First-principles data

formula  symmetry  method  result
tetragonal ordered Cs₀.₅K₀.₅YbP  #99  r2SCAN+rVV10  D(E_F) with spin-orbit interaction 0.79 per eV per atom
monoclinic PdCl₃  #15  r2SCAN  enthalpy of formation -0.60 eV per atom